| Crystal | Symmetry | Case | Theory | Remark | Surface energy [J/m²] | observed |
|---|---|---|---|---|---|---|
| titanium monoarsenide | P63/mmc, no. 194 | (11-20) surface plane, 7.2 Å film | PET-OMat-S (machine-learned potential) | - | 1.3 | - |
| tantalum vanadium oxide (TaVO5) | P21/m, no. 11 | (010) surface plane, 7.4 Å film | LDA | doubtful: it includes the strain energy of another functional's geometry | 0.7 | - |
| GeNiPtSi | P21, no. 4 | (100) surface plane, 4.9 Å film | PBE | - | 0.6 | - |
| HfNbO4 | P4/mmm | (101) surface, 5.8 Å film | PBE | - | 0.8 | - |
| cadmium zinc sulfide (CdZnS2) | R3m, no. 160 | (11-20) surface plane, 9.9 Å film | PBEsol | - | 0.4 | - |
| hafnium tungsten oxide (HfWO4) | Cmmm, no. 65 | (010) surface plane, 10.4 Å film | PET-OMat-S (machine-learned potential) | - | 1.2 | - |
| zinc-blende ZnSe | F-43m, no. 216 | (110) surface plane, 17.9 Å film | PBE | doubtful: it includes the strain energy of another functional's geometry | 0.4 | surface energy 0.6 J/m² ((110) face, fracture energy, fracture experiments) |
| ScAg2Al intermetallic | Fm-3m, no. 225 | (110) surface plane, 4.6 Å film | MACE-MPA-0 (machine-learned potential) | - | 1.0 | - |
| GaAl | Aem2 | (100) surface, 9.1 Å film | PBE | - | 0.6 | - |
| hcp technetium | P63/mmc, no. 194 | (0001) surface plane, 17.6 Å film | PW91 | doubtful: it includes the strain energy of another functional's geometry | 2.2 | - |
| Ni2GeSi | P21/m | (001) surface, 5.7 Å film | MACE-MPA-0 (machine-learned potential) | - | 1.3 | - |
| molybdenum mononitride | P63/mmc, no. 194 | (11-20) surface plane, 7.2 Å film | AM05 | doubtful: it includes the strain energy of another functional's geometry | 2.7 | - |